DFT results

cubic Li2O in Fm-3m, biaxially strained by +3.6% in the (001) plane, cell otherwise fixed; PBE0@PBE; calculated lowest direct bandgap: 6.984 eV
ZnS in P3m1; PBE; calculated lowest direct bandgap: 2.265 eV [measured: ZnS (zincblende, F-43m): band gap 3.66 eV (300 K, direct)]
orthorhombic WMo2Si6 in C222, uniaxial strain ∥ [100]: -1%; HSE06 (remark: doubtful: the step to a band edge, which was taken from another method's bands, may not hold here); calculated lowest direct bandgap: 1.130 eV
rhombohedral ordered PbSe0.25Te0.75 in R-3m, uniaxial strain ∥ [11-20]: -3%; rev-vdW-DF2; calculated lowest direct bandgap: 0.715 eV